* YGeSb in Cmcm, 121Sb Mössbauer spectrum: DFT (r2SCAN) isomer shift against InSb (Sb) -0.98 mm/s, quadrupole coupling (Sb) 14.01 mm/s, field gradient Vzz (Sb) -31.9 ×10²¹ V/m², field gradient's asymmetry (Sb) 0.18